First-principles data

unsupported w-ZnO(11-20) film (P6_3mc, 10 cation layers), with 1 × (O added as a peroxide) on each face per 29 Å² cell | r2SCAN+rVV10 (remark: not checked against measurements; the k-mesh can miss a band edge) | ionisation energy I (mean of top and bottom faces) 6.33 eV | average electron affinity (EA) of the top and bottom surfaces 5.14 eV | calculated band gap (counting any surface states) 1.19 eV